First-principles data

Calculations on P2S3 (P21/c) with DFT (r2SCAN) (remark: doubtful: it includes the strain energy of another functional's geometry) yield a heat of formation of -0.20 eV atom⁻¹. Measurements on P2S3 (phase not stated) find a formation enthalpy of -19.2 kcal/mol (relative to white phosphorus).

With SevenNet-l3i5 (machine-learned potential), we obtain for indium gallium antimonide (InGaSb2) (R-3m) a heat of formation of 0.01 eV atom⁻¹.